HSE06 predicts that the (110) surface of VW₂Ge₃Si₃ (space group I4mm, tetragonal) (9.1 Å thick film) (remark: doubtful: it includes the strain energy of another functional's geometry) has a surface energy σ of 2.3 J/m².
PBEsol predicts that Ta₃Mo₂ (space group I4/mmm, tetragonal) has a formation energy of -0.2 eV atom⁻¹.
PBEsol predicts that the (10-10) surface of SrAl (space group P63/mmc) (7.7 Å film) has a surface energy σ of 0.8 J/m².
PET-MAD-S 1.6 (machine-learned potential) gives CuAu₅Sn₄ (space group I4, tetragonal) a Hill shear modulus of 11.16 GPa, a VRH Young's modulus of 32.02 GPa, an elastic stiffness constant C11 of 95.19 GPa, an elastic stiffness constant C12 of 77.11 GPa, an elastic stiffness constant C13 of 73.53 GPa and an elastic stiffness constant C33 of 102.0 GPa.
HSE06 gives the (100) surface of Be4B (space group P4/nmm) (5.0 Å film) (remark: doubtful: it includes the strain energy of another functional's geometry) a surface energy σ of 2.2 J/m².
HISS+SOC gives the (112̄0) surface of SrIn₂SnO₆ (space group R3̄, rhombohedral) (5.5 Å thick film) a CBM depth below vacuum of 3.5 eV.
HSE06 gives a neutral Ru vacancy in CeRu2P2 (space group I4/mmm) (25-atom cell, from the pure elements) (remark: doubtful: it includes the strain energy of another functional's geometry) an E_form of 2.0 eV.
r2SCAN predicts that ZnSnAsSb (space group Cc, monoclinic) (remark: doubtful: the gap is so narrow that the bands may be crossed or inverted) has a theoretical band gap of 0.1 eV.
HISS gives the (100) surface of Ru₂CoAl₃ (space group P4/nmm, tetragonal) (10.4 Å thick film) a theoretical band gap of 0.0 eV.
HSE06 gives Sc2ZrGa2 (space group P4/mbm) a theoretical band gap of 0.0 eV.
TM gives Pr incorporated on the La sublattice in Mg₂LaNbN₄ (space group Pmn2₁, orthorhombic) (on 1 of 4 sublattice sites) a total spin magnetic moment of the cell of 2 μ_B and a maximum atom-resolved spin moment of 1.862 μ_B.
PBEsol gives Fe incorporated on the Cd sublattice in CdCN₂ (space group R3̄m, rhombohedral) (on 1 of 13 sublattice sites) a substitutional energy of 1.1 eV.
PBEsol predicts that SrLaPt₂As₂ (space group P3̄m1, trigonal) has a formation energy of -1.2 eV atom⁻¹.
HSE06 gives the (010) surface of BiAs3Se6 (space group P21/m) (3.8 Å film) a theoretical band gap of 2.2 eV.
HSE06 gives a neutral Pt-on-Si antisite defect (4-fold site) in Sr₂Pt₄Si₃ (space group C2, monoclinic) (36 atoms per supercell, pure elements as reference) (remark: doubtful: it includes the strain energy of another functional's geometry) an E_form of 1.1 eV.
r2SCAN predicts that a neutral W-site vacancy in WSi₅C₆ (space group Pmm2, orthorhombic) (calculated in a cell of 48 atoms) has a mean outward displacement of first-shell atoms from the defect site of 0.095 Å and a maximum host-atom displacement Δr_max of 0.235 Å.
r2SCAN gives LaRuSi₂ (space group P2₁/m, monoclinic) a lattice parameter a of 4.543 Å, a length of lattice vector b of 4.118 Å, a length of lattice vector c of 8.387 Å, a density of 6.426 g/cm³, a mean NN distance of 2.565 Å and a lattice angle β of the conventional cell of 102.7 °.
LDA gives the (110) surface of TiNiAg (space group I4mm, tetragonal) (8.9 Å thick film) a work function φ of 4.4 eV.
SevenNet-0 (machine-learned potential) predicts that HfCuGeSi (space group P4/nmm, tetragonal) has an elastic stiffness constant C44 of 53.13 GPa, a Poisson's ratio from the Hill-averaged bulk and shear moduli of 0.338, a longitudinal acoustic velocity (polycrystalline average) of 4.421 km/s, a transverse elastic wave velocity in the polycrystal of 2.185 km/s and a θD^el of 291.2 K.
PBEsol predicts that Ba₄AgGe (space group C2/c, monoclinic) has a D(E) averaged from about 0.4 eV below to about 0.4 eV above EF of 1.009 states/eV per atom.
LDA gives a neutral N-site vacancy in antiperovskite Ca₃GeN (calculated in a cell of 35 atoms) a D(E) averaged from about 0.4 eV below to about 0.4 eV above EF of 0.633 states/eV per atom.
AM05 predicts that the (100) surface of MnAg₃Se₄ (space group I4̄2m, tetragonal) (5.8 Å thick film) (remark: doubtful: it includes the strain energy of another functional's geometry) has a surface energy σ of 0.3 J/m².
LDA (VWN) gives Mo incorporated on the Cr sublattice in L12 CrNi₃ (space group Pm3̄m, cubic) (on 1 of 8 sublattice sites) a D(E) averaged from about 0.4 eV below to about 0.4 eV above EF of 1.182 states/eV per atom, a spin polarization around the Fermi energy of 64.82 %, a total spin magnetic moment of the cell of 16.86 μ_B and a maximum atom-resolved spin moment of 2.108 μ_B.
PBEsol predicts that Cd incorporated on the Mn sublattice in YMnCo₄ (space group F4̄3m, cubic) (on 1 of 4 sublattice sites) has a substitutional energy of -0.3 eV.
r2SCAN gives a neutral W vacancy (site 3 of 3) in V2W3CN4 (space group P3m1) (40-atom cell, from the pure elements) an E_form of -1.7 eV.
PET-MAD-S 1.6 (machine-learned potential) gives ordered Ta₀.₂₅Nb₀.₇₅Ru₃ (space group Im3̄m, cubic) a transverse elastic wave velocity in the polycrystal of 2.723 km/s and a θD^el of 372.8 K.
LDA predicts that Hf₂CoGe₂ (space group P4/mbm, tetragonal) has a D(E) averaged from about 0.2 eV below to about 0.2 eV above EF of 0.514 states/eV per atom.
r2SCAN gives the (001) surface of CsO3 (space group P21/c) (7.7 Å film) a valence band maximum below the vacuum level of 4.1 eV.
In experiments on undoped Ta2O5 (phase not stated), the band gap is 3.9 eV. vdW-DF3-opt1 predicts that neutral Ti in an interstitial position in Ta₂O₅ (space group Cmmm, orthorhombic) (calculated in a cell of 28 atoms) has a theoretical largest Eg near the Fermi energy of 2.195 eV and a theoretical gap between the highest occupied and lowest unoccupied levels of 0.365 eV.
HSE06 predicts that Li incorporated on the Mg sublattice (site 1 of 2) in ordered Mg₀.₄Cd₀.₆S (space group R3m, rhombohedral) (on 1 of 8 sublattice sites) has a theoretical largest Eg near the Fermi energy of 2.691 eV and a theoretical gap between the highest occupied and lowest unoccupied levels of 0.000 eV.
r2SCAN gives a neutral C interstitial in AlSnS2 (space group R-3m) (28-atom cell, from the pure elements) an E_form of 2.8 eV.
DSH predicts that a neutral C vacancy (site 4 of 5) in MgC5P2H16O9Cl2 (space group P-1) (70-atom cell) has a theoretical largest Eg near the Fermi energy of 8.963 eV and a theoretical gap between the highest occupied and lowest unoccupied levels of 8.963 eV.